{"formula": "LaY5AsP5", "sg": "#1", "xc": "WC", "remark": "doubtful: it includes the strain energy of another functional's geometry", "mixing energy relative to LaY5As6 and LaY5P6 in the C2/m structure [meV per atom]": 2.071}